Computed values

Task: estimate the r2SCAN+rVV10 result for BaCrF6 (R-3m).
Answer: largest atomic moment 1.60 μB, magnetisation 0.21 T and lead of parallel spins over the best other order 1 meV per magnetic atom

Q: What does r2SCAN+rVV10 give for NaGdTe2 (R-3m)?
A: The largest atomic moment is 7.03 μB, the magnetisation is 0.00 T and the lead of parallel spins over the best other order is -1 meV per magnetic atom.

Task: estimate the r2SCAN meta-GGA result for Li5VO4F (Cm).
Answer: largest atomic moment 0.73 μB, magnetisation 0.00 T and lead of parallel spins over the best other order -22 meV per magnetic atom

Measurements on Mn2CrO4 (spinel) find a saturation moment per atom of 0.154 μB.
Task: estimate the r2SCAN meta-GGA result for Mn2CrO4 (Fd-3m) (remark: the magnetic order is undecided).
Answer: largest atomic moment 4.06 μB, magnetisation 0.30 T and size of the spin polarisation at Fermi level 100 %

Q: What does r2SCAN meta-GGA give for Li3Ni3MnO8 (C2/m) (remark: the magnetic order is undecided)?
A: The largest atomic moment is 2.52 μB, the magnetisation is 0.00 T, the size of the spin polarisation at Fermi level is 100 % and the lead of parallel spins over the best other order is -3 meV per magnetic atom.

Task: estimate the DFT (PBE) result for CsFeNbO4 (I-4).
Answer: largest atomic moment 3.11 μB, magnetisation 0.29 T, size of the spin polarisation at Fermi level 100 % and lead of parallel spins over the best other order 34 meV per magnetic atom

Q: What does r2SCAN+U+rVV10 give for FeWCl6 (P1)?
A: The largest atomic moment is 3.57 μB, the magnetisation is 0.00 T and the lead of parallel spins over the best other order is -6 meV per magnetic atom.

Task: estimate the HSE06+D3 result for NiS4 (P2/m).
Answer: largest atomic moment 1.18 μB and magnetisation 0.12 T